First-principles data

Compound & Symmetry & System & Method & Remark & ⁹¹Zr Fermi contact term A$_{iso}$ [MHz] \\
\hline
alpha-aluminum oxide & R$\bar{3}$c & complex of hafnium at the aluminum position and zirconium at the aluminum position, charge -1, spin 1/2, about C1 symmetry, nucleus: Zr with 6 O at 2.08 to 2.23 Å, part of the defect and with the most spin & r2SCAN on HSE06 geometries & hardly checked against measurements for such a metal; much of the isotropic part may be the PAW potential's error; the isotropic part is numerically unsure by about 3 MHz; the orbital term is left out, and may be large; the isotropic part lacks core polarization; in a test radical the isotropic part was over 25% off the all-electron value & 7.86 \\